Calculated properties

Mg2ScNbO6 (space group R3) by DFT-HSE06 → calculated smallest valence-to-conduction band separation at the same k-point 5.67 eV